Q: What does LDA on r²SCAN+rVV10 geometries give for the Rh(111)/Pca2_1-Hf0.5Zr0.5O2(111)/Rh(111) junction in short circuit (6 cation planes thick, ordered alloy, fcc Rh strained to fit the film, abrupt single-domain model, polarization counted from cubic fluorite, with 1/2 O added and 1/2 H added for each outermost cation at its top interface, polarized away from the top interface) (remark: not checked against measurements; includes any change in the interface's reconstruction)?
A: The energy of OH addition to the stoichiometric interface with respect to O2 and H2 at 0 K, uncorrected is -2.82 eV per OH added.

Q: What does RPBE on r²SCAN+rVV10 geometries give for a shorted capacitor of polar (Pca21) HfO2 (001) between Mo(110) electrodes (8 cation planes thick, bcc Mo strained to fit the film, abrupt single-domain model, polarization counted from cubic fluorite, with 1/2 O added and 1/2 H added for each outermost cation at its top interface, polarized away from the top interface) (remark: not checked against measurements; includes any change in the interface's reconstruction)?
A: The energy of OH addition to the stoichiometric interface with respect to O2 and H2 at 0 K, uncorrected is -3.68 eV per OH added.